crystal & system & theory & remark & result \\
\hline
regular silicon-silicon bond near the interface of SiO2 on Si0.75Ge0.25(001) biaxially strained to match silicon & 1.6 Å into the Si0.75Ge0.25 from interface 1, total charge 0, reaction: among the atoms of Si-Si + H2O, a step that breaks Si-Si and O-H and forms Si-O, Si-H and Si-O & HISS & one path at one site in one model; a more direct path may be much lower; not checked against measurements & transition-state energy relative to the isolated neutral site and gas-phase H2O 2.56 eV \\
regular Hf-O bond near the interface of HfO2/nitrided SiO2 on Si(001) & 1.1 Å into the amorphous SiO2 from interface 2, the first interface of SiO2 with HfO2, total charge 0, reaction: Hf-O + H2O → Hf-OH + H-O & DFT-r2SCAN & one path at one site in one model; no saddle lies above both ends; not checked against measurements & transition-state energy relative to the isolated neutral site and gas-phase H2O 1.72 eV \\
regular network Si-O bond near the interface of a-SiO2 with an a-La2O3 overlayer & 2.7 Å into the amorphous SiO2 from interface 1, total charge 0, reaction: Si-O + H2O → Si-OH + H-O & DFT-r2SCAN & one path at one site in one model; more than one step, with one saddle converged; not checked against measurements & transition-state energy relative to the isolated neutral site and gas-phase H2O 0.74 eV \\
normal In-O bond near the amorphous SiO2/amorphous InGaZnO4 interface (model 2) & 0.4 Å into the amorphous SiO2 from interface 1, total charge 0, reaction: In-O + H2O → In-OH + H-O & r2SCAN+rVV10 & one path at one site in one model; the bonds that change differ from those named; an end point may not be fully relaxed; not checked against measurements & transition-state energy relative to the isolated neutral site and gas-phase H2O 1.47 eV \\
a regular Si-O bond near the interface of SiO2 on the polar faces of 4H-SiC & 0.1 Å into the amorphous SiO2 from interface 1, the Si face, (0001), of 4H-SiC against SiO2, total charge 0, reaction: Si-O + H2O → Si-OH + H-O & r2SCAN+rVV10 & one path at one site in one model; the bonds that change differ from those named; more than one step, with one saddle converged; not checked against measurements & transition-state energy relative to the isolated neutral site and gas-phase H2O 2.01 eV \\
regular Si-N bond near the interface of Si3N4 on Si(001) & 0.5 Å into the Si from interface 1, total charge 0, reaction: Si-N + H2O → Si-OH + H-N & DFT-HSE06 & one path at one site in one model; not checked against measurements & transition-state energy relative to the isolated neutral site and gas-phase H2O 0.92 eV; EFS relative to neutral site + H2O(g) 0.25 eV \\
regular network Zn-O bond near the interface of a-InGa3Zn2O8 with an a-Al2O3 overlayer & 0.5 Å into the amorphous InGa3Zn2O8 from interface 2, total charge 0, reaction: among the atoms of Zn-O + H2O, a step that breaks O-Al, Al-O and O-H and forms In-O, O-Al and O-H & r2SCAN+rVV10 & one path at one site in one model; a more direct path may be much lower; not checked against measurements & transition-state energy relative to the isolated neutral site and gas-phase H2O 0.29 eV \\